formula & symmetry & case & method & remark & top optical phonon [cm-1] \\
\hline
HfNi$_{2}$Si$_{2}$ & I4/mmm & - & r2SCAN meta-GGA & without LO-TO splitting & 516 \\
Au$_{2}$Cu$_{3}$In & P$\bar{6}$m2 & - & SevenNet-l3i5 (machine-learned potential) & without LO-TO splitting & 240 \\
Rb2PbZnF6 & Fm-3m & - & r2SCAN meta-GGA & without LO-TO splitting & 488 \\
Fr$_{2}$RbH$_{3}$ & I4/mmm & -3% biaxial strain in the (100) plane, other dimensions held & SG4 & without LO-TO splitting & 672 \\
Zr$_{3}$Ga$_{5}$ & Pmmm & - & HSE06 hybrid DFT & without LO-TO splitting & 248 \\
K$_{2}$MgGeTe$_{4}$ & I$\bar{4}$2m & - & r2SCAN meta-GGA & without LO-TO splitting & 266 \\
Sr$_{4}$SbCl$_{5}$ & Immm & - & r2SCAN meta-GGA & without LO-TO splitting & 200 \\
cubic titanium(IV) sulfide & - & - & DFT (PBEsol) & without LO-TO splitting & 379 \\
CsRbSc$_{2}$O$_{4}$ & P$\bar{6}$m2 & - & MACE-MPA-0 (machine-learned potential) & without LO-TO splitting & 576 \\
Na2PbCl6 & P-3m1 & - & r2SCAN meta-GGA & without LO-TO splitting & 280 \\
Hf$_{2}$GeTiO$_{8}$ & Cmm2 & - & DFT (PBEsol) & without LO-TO splitting & 798 \\
Ba$_{3}$Sb$_{2}$O$_{8}$ & R$\bar{3}$m & +2.4% biaxial strain in the (0001) plane & PET-OMat-S (machine-learned potential) & without LO-TO splitting & 754 \\